* CsCu2BiCl6 (R-3): DFT-LDA (remark: without LO-TO splitting) ω$_{max}$(Γ) 291 cm⁻¹
* rhombohedral GaSc$_3$LaN$_5$ (R3m, rhombohedral): r2SCAN meta-GGA (remark: without LO-TO splitting) ω$_{max}$(Γ) 629 cm⁻¹
* trigonal Mo$_2$WS$_5$Se (P3m1, trigonal): PBEsol+SOC electron effective mass 0.63 m_0
* rhombohedral Ga$_4$In$_3$P$_6$As (R3m, rhombohedral), biaxially strained by +3% in the (0001) plane: r2SCAN meta-GGA lowest q = 0 optical phonon frequency ν$_{opt}$ (minus sign if imaginary) 36.41 cm⁻¹
* trigonal CrTaSiC$_3$ (P3m1, trigonal): GGA-PBEsol bulk modulus K 209 GPa
* monoclinic Pb$_2$ZrSnO$_7$ (C2, monoclinic): r2SCAN meta-GGA lowest q = 0 optical phonon frequency ν$_{opt}$ (minus sign if imaginary) -66.34 cm⁻¹
* tetragonal PdHfAg (P4/nmm, tetragonal): SevenNet-l3i5 (machine-learned potential) bulk modulus K 115 GPa
* rhombohedral V$_2$TaN$_3$ (R32, rhombohedral): PET-OMAD-S (machine-learned potential) (remark: without LO-TO splitting) ω$_{max}$(Γ) 655 cm⁻¹
* cubic In$_2$RhLi (Fm$\bar{3}$m, cubic): r2SCAN meta-GGA (remark: doubtful: two programs disagree under PBEsol) EPC constant λ 0.373
* cubic CdCo$_3$N (Pm$\bar{3}$m, cubic): vdW-DF-cx (remark: doubtful: it includes the strain energy of another functional's geometry) ΔE$_f$ -0.12 eV/atom
* AlRuGa (Cmcm): MACE-MPA-0 (machine-learned potential) lowest q = 0 optical phonon frequency ν$_{opt}$ (minus sign if imaginary) 114.0 cm⁻¹
* orthorhombic SnCs$_2$BrCl$_3$I$_2$ (Fmm2, orthorhombic), (100) plane strained biaxially by +3%, remaining dimensions unchanged: r2SCAN meta-GGA (remark: without LO-TO splitting) ω$_{max}$(Γ) 274 cm⁻¹